Computed values

| Compound | Method | Remark | Result |
|---|---|---|---|
| CeO2(110) [Fm-3m]/LaAlO3(10-14) [R-3c] | r2SCAN+rVV10 | - | W_sep 1.36 J/m²; shortest nearest-neighbor distance across the interface 2.29 Å; interfacial dipole shift -1.53 eV |
| V2B3(010) [Cmcm]/AlGaN2(010) [Pmc2_1] [wurtzite (10-10)] | r2SCAN+rVV10 | this method failed a lab check: work of separation | W_sep 3.02 J/m² |